First-principles data

| crystal | space group | functional | Hill-averaged shear modulus G_H [GPa] | Hill-averaged Young's modulus [GPa] | stiffness matrix element C11 [GPa] | stiffness matrix element C12 [GPa] | stiffness matrix element C44 [GPa] | ω_max(Γ) of the simulation cell [1/cm] |
|---|---|---|---|---|---|---|---|---|
| cubic BaCl2 | Fm-3m | DFT-PBEsol | 13.13 | 34.87 | 56.67 | 22.21 | 10.94 | 190.3 |